Simulation summary

When Cl-covered Ru(0001) at a coverage of 7.9 Cl atoms/nm², starting from the clean surface (cell area 0.76 nm²) is calculated with r²SCAN+rVV10, the mean Bader charge before the modification (surface Ru bonded to 1 Cl of the added atoms) is -0.06 e, the mean Bader charge after the modification (surface Ru bonded to 1 Cl of the added atoms) is 0.17 e, the mean length of the intact back bonds to Ru before the modification (surface Ru bonded to 1 Cl of the added atoms) is 2.656 Å and the mean length of the intact back bonds to Ru after the modification (surface Ru bonded to 1 Cl of the added atoms) is 2.649 Å.

We ran PBEsol on r²SCAN+rVV10 geometries on a (110) superlattice of rutile TiO2 and SnO2 (2 and 1 cation planes in turn, stress-free, space group P2/m, the ideal rutile cell's axes a ≤ b) (remark: not checked against measurements; the rutile cell can't hold a distortion that may lower it) and found that its mean Born effective charge of Ti along a is 5.25 e, its mean Born effective charge of Ti along b is 5.10 e, its mean Born effective charge of Ti along c is 7.32 e, its mean Born effective charge of Sn along a is 4.83 e, its mean Born effective charge of Sn along b is 4.90 e and its mean Born effective charge of Sn along c is 4.36 e.

We ran PBEsol on HSE06 geometries on the N-vacancy pair (N_O–V_Ga) in β-Ga2O3 in #12 (charge -1, spin 1/2, on the Ga site with 4 O at a mean 1.84 Å and the O site with 3 Ga at a mean 1.87 Å, about C1 symmetry, nucleus: Ga with 5 O at 1.92 to 2.01 Å and 1 N at 2.12 Å, part of the defect, 2.12 Å from the atom with the most spin) (remark: this charge is never the stable one) and found that its quadrupole coupling eQVzz/h of ⁶⁹Ga is -20.3 MHz and its net spin on the atom (in its Voronoi cell) is -0.002 electrons.

We ran B2GP-PLYP-D3(BJ)//ωB97X-D3(BJ) on the gas-phase dissociative electron attachment e⁻ + Mo(CO)(PMe3) → Mo(PMe3)⁻ + CO (remark: not checked against measurements; spin-contaminated; an electronic state is unsure) and found that its thermochemical threshold energy at 0 K is 1.94 eV.

We ran DFT-PBEsol on interstitial-type B defect in an electrode/dielectric/electrode stack of Ru(0001) and amorphous HfO2 (d = 1.5 Å from the electrode's outermost plane, interface 1, 10.5×10¹³ cm^-2) (remark: one site in one model; not checked against measurements) and found that its formation energy at the electrode's Fermi level (against α-rhombohedral B) is -1.21 eV.

We ran ωB97M-V//ωB97X-D3(BJ) on the gas-phase dissociative ionization e⁻ + Ru(C4H6) → Ru⁺ + 1,3-C4H6 + 2 e⁻ (ligand: butadiene) (remark: not checked against measurements; unsure, as CCSD(T) disagrees; an atom's spin-orbit lowering may be too small) and found that its thermochemical threshold energy at 0 K is 9.19 eV.

We ran r²SCAN+rVV10//rev-vdW-DF2 on the decomposition of surface-bound RhF2 to surface-bound RhF and fluorine adatom on Rh(111) (remark: this method puts whole depositions too far uphill; the slab's lower magnetic state isn't used) and found that its reaction energy (each species adsorbed separately) is 0.34 eV.

We ran HSE06 ΔSCF on r²SCAN+rVV10 geometries on a surface Si atom (bonded to 3 Si, and to O of the adsorbate; 0.3 Å below the adsorbate-free surface's top heavy atom) beside the adsorbed product of the step MoO2Cl2 → MoO2Cl* + Cl* on Si(100)-p(2×2) (clean, buckled dimers) (0.85 nm⁻² coverage) (remark: its lab check passed, but had no case like this; the product may have lower forms; less sure, as electrons probably drifted into a level that the hole pulls down) and found that its core-level Si 2p3/2 binding energy (from the vacuum level of the adsorbate-free surface, calibrated to one measured line) is 105.14 eV and its core-level Si 2p3/2 binding-energy shift (relative to the substrate's own line) is 0.84 eV.

When free-standing 2H-MoS2 monolayer with an adsorbed Bi atom is calculated with rev-vdW-DF2 (remark: such values missed their lab check), the transition level above valence band (+1/0) is 0.63 eV, the transition level below conduction band (+1/0) is 1.10 eV, the transition level relative to the vacuum level (+1/0) is -5.53 eV, the transition level above valence band (0/-1) is 1.78 eV, the transition level below conduction band (0/-1) is -0.05 eV and the transition level relative to the vacuum level (0/-1) is -4.38 eV.

We ran ωB97M-V without VV10//ωB97X-D3(BJ) on gaseous SnBr3 (name: tin tribromide) (remark: not checked against measurements) and found that its mean static electronic polarizability is 16.6 Å³.

We ran transition-state theory on r²SCAN+rVV10 on the reaction Mo(CO)6 → MoC6O6(NH2)* (in which the surface's Si-N bond parts, with what it took from the surface in brackets) at a full inhibitor layer of butylamine (bound by BuNH2 → C4H11N*; 1.7 per nm²), less one molecule per cell, on amorphous Si3N4, surface groups: 4.3 NH2/nm² + 4.3 NH/nm² (1.16 nm² periodic slab, gas held at 10 Pa) (remark: not checked against measurements; its edge-sharing tetrahedra may be unusually reactive; one patch of a glass that a learned potential made; the slab has a lower form; with estimated vibrations) and found that its log10 of the prefactor of the reaction from the adsorbed state in s⁻¹ (250 °C) is 10.6 and its log10 of the rate constant of the reaction from the adsorbed state in s⁻¹ (250 °C) is -1.4.

When the Si-N pair (Si_Hf–N_i) in baddeleyite-type HfO2 (charge -1, at a 4-fold site of O, C1 symmetry, atom: the defect's N, with 1 O, 1 Si and 2 Hf as neighbours) is calculated with DFT-r2SCAN, the on-site force constant (stiffest axis, with all other atoms held) is 30.0 eV/Å², the on-site force constant (middle axis, with all other atoms held) is 26.4 eV/Å² and the on-site force constant (softest axis, with all other atoms held) is 6.70 eV/Å².